Computed values

Task: estimate the r2SCAN ΔSCF on r2SCAN+rVV10 geometries result for a surface O atom (bonded to 2 H and Hf; donating an H bond to F; 0.4 Å above the adsorbate-free surface's top heavy atom) beside intact adsorbed MoF6 on a-HfO2 functionalized with OH at 6.7 groups/nm² (coverage 0.84 × 10¹⁴ cm⁻²) (remark: its lab check passed, but had no case like this; one small patch, and a learned potential made the glass; partly dissociated, with a bond stretched by over 18%; a bond of the surface opens).
Answer: BE(O 1s) relative to E_vac of the surface prior to adsorption (single-line experimental calibration) 538.80 eV, XPS chemical shift of O 1s from the substrate component 4.45 eV, initial-state component of the O 1s binding energy shift with respect to the substrate line 2.32 eV and final-state contribution to the O 1s core-level shift relative to the substrate peak 2.13 eV

Q: What does HSE06 ΔSCF on r2SCAN+rVV10 geometries give for a surface O atom (bonded to Si, and to Mo of the adsorbate; 0.3 Å below the adsorbate-free surface's top heavy atom) beside the adsorbed product of the step O-Mo(NtBu)2(NMe2)* → O-MoH(NtBu)2* + MeN=CH2 (earlier: Mo(NtBu)2(NMe2)2 binds at O-H and loses NMe2 as HNMe2) on silanol-terminated SiO2 (α-cristobalite, (101) face) with 4.9 single ≡Si–OH sites per nm² (coverage 0.61 × 10¹⁴ cm⁻²) (remark: its lab check passed, but had no case like this; the product may have lower forms)?
A: The BE(O 1s) relative to E_vac of the surface prior to adsorption (single-line experimental calibration) is 536.52 eV and the XPS chemical shift of O 1s from the substrate component is -1.43 eV.

Q: What does HSE06 ΔSCF on r2SCAN+rVV10 geometries give for a surface O atom (bonded to 2 Al, and to Al of the adsorbate; accepting an H bond from O; 0.1 Å above the adsorbate-free surface's top heavy atom) beside the adsorbed product of the step O-SiMe3* + Al2Me6 → O-Al2Me5* + SiMe4 (earlier: SiMe3(NMe2) binds at O-H and loses NMe2 as HNMe2) on hydroxyl-terminated α-Al2O3(0001) at a bridging OH coverage of 15.3 nm⁻² (coverage 0.73 × 10¹⁴ cm⁻²) (remark: its lab check passed, but had no case like this; the product may have lower forms)?
A: The BE(O 1s) relative to E_vac of the surface prior to adsorption (single-line experimental calibration) is 534.03 eV and the XPS chemical shift of O 1s from the substrate component is -0.13 eV.